Calculated properties

We ran HSE06 on NaCe2Br6 (P-31m) and found that its theoretical bandgap energy is 0.68 eV.

When MnSiO3 (Pbcn) is calculated with HSE06, the theoretical min. direct gap is 4.23 eV.

We ran r²SCAN on monoclinic Ba12Ga6Al (C2/m, no. 12) and found that its mean atomic volume is 43.3 Å3/atom.

We ran r²SCAN on monoclinic Pt2AuGa4 (C2/m, no. 12) and found that its minimum platinum–gallium bond distance d_min is 2.53 angstrom and its minimum gold–gallium bond distance d_min is 2.71 angstrom.

When HfTiSnC (P-3m1) is calculated with r²SCAN, the principal component of the electric field gradient at the hafnium site is 10.1 ×10²¹ V/m², the η_Q(Hf) is 0.00, the modulus of the hafnium nuclear quadrupole coupling e²Qq/h is 826 MHz, the frequency of the uppermost Hf NQR line is 177 MHz, the principal component of the electric field gradient at the titanium site is 1.98 ×10²¹ V/m² and the η_Q(Ti) is 0.00.

When BaPd2AsP (I4/mmm) is calculated with r²SCAN, the electronic DOS at the Fermi energy is 0.32 per eV per atom.

We ran r²SCAN on cubic Lu3Ga5O12 (lutetium gallium garnet) (Ia-3d, no. 230) and found that its modulus of the oxygen nuclear quadrupole coupling e²Qq/h is 3.32 MHz and its frequency of the uppermost O NQR line is 0.933 MHz.

We ran r²SCAN on MgCuAgIn (F-43m) and found that its mean atomic volume is 17.2 Å3/atom.

We ran r2SCAN+U on orthorhombic Sr3CaCu4O8 (Pmmm, no. 47) and found that its principal component of the electric field gradient at the calcium site is -2.54 ×10²¹ V/m², its η_Q(Ca) is 0.77, its modulus of the calcium nuclear quadrupole coupling e²Qq/h is 2.50 MHz and its frequency of the uppermost Ca NQR line is 0.502 MHz.

We ran r²SCAN on monoclinic Ca4PdIn (C2/c, no. 15) (remark: elastically unstable) and found that its mass density is 3.46 g/cc.

When trigonal TlSrUCl6 (P-31c, no. 163) is calculated with r2SCAN+U shifted to the HSE06 gap, the index of refraction at 589 nm for light polarized perpendicular to the c-axis is 1.79 and the refractive index at 589 nm for light polarized along c is 1.75.

When rhombohedral Mg3Rh3Sb (R-3m, no. 166) is calculated with r²SCAN, the average Bader volume per Mg atom is 5.9 Å3, the average Bader volume per Rh atom is 26.1 Å3 and the average Bader volume per Sb atom is 23.5 Å3.

When hexagonal HfRh6Ge3P (P-6m2, no. 187) is calculated with r²SCAN, the Hf 5d orbital occupancy per atom is 2.8, the occupied Hf 5d band center relative to the Fermi level is -3.00 eV, the Rh 4d orbital occupancy per atom is 8.3, the occupied Rh 4d band center relative to the Fermi level is -3.14 eV, the Ge 4s orbital occupancy per atom is 1.3 and the occupied Ge 4s band center relative to the Fermi level is -9.83 eV.

When triclinic LaBi4Fe5O15 (P1, no. 1) is calculated with r2SCAN+U, the Bi 6p orbital occupancy per atom is 1.3, the bismuth 6p band centre (filled states only, valence band top at zero) is -3.64 eV, the Fe 3d orbital occupancy per atom is 5.7, the iron 3d band centre (filled states only, valence band top at zero) is -5.51 eV, the O 2p orbital occupancy per atom is 5.1 and the oxygen 2p band centre (filled states only, valence band top at zero) is -2.65 eV.

We ran r²SCAN on monoclinic ScRe2O6 (P21/c, no. 14) and found that its λ at the reflectance dip is 520 nm and its reflectance R(λ_dip) is 11 %.

We ran r²SCAN on rhombohedral Au2ZnSb (R-3m, no. 166) and found that its L* (CIELAB colour) is 91, its CIELAB a* is 0.00, its b* value is 1 and its C* is 1.